According to RPBE, grain-boundary Cl in fcc Cu, S11 (332)[1-10] symmetric tilt boundary (areal solute density 1/1.20 nm⁻²) (remark: only its sign in r2SCAN was checked against measurements) has a Rice-Wang ΔW_sep per solute, no solute migration to a better surface site after cleavage (< 0 embrittling) of -1.98 eV.